| compound | system | functional | remark | smallest-magnitude principal value of the ⁸⁹Y hyperfine tensor [MHz] | ⁸⁹Y principal hyperfine coupling constant (intermediate in magnitude) [MHz] | largest-magnitude principal value of the ⁸⁹Y hyperfine tensor [MHz] |
|---|---|---|---|---|---|---|
| cubic Y2O3 | hafnium–vacancy complex (HfY–VY), charge -1, spin 1/2, on the Y site with 6 O at a mean 2.28 Å and the Y site with 6 O at a mean 2.28 Å, about C1 symmetry, nucleus: Y with 6 O at 2.21 to 2.37 Å, 2.28 Å from the atom with the most spin | HSE06 | this charge is never the stable one; the isotropic part lacks core polarization | 7.29 | 7.63 | 7.92 |